Simulation summary

Crystal  Case  Theory  Remark  Frozen-atom removal energy (to take neutral F far away with every atom frozen) [eV]
Si(111) with singly terminated top-layer atoms (0.9 per nm² carrying F instead of H, any others keeping H)  recoil ejection of F from the surface, outermost F coordinated to 1 Si of the surface, kicked straight out along the normal, lateral cell area 1.15 nm², 0 K  HSE06 on r2SCAN geometries  the same calculation in r2SCAN missed its lab check on differences between elements' cohesive energies  5.71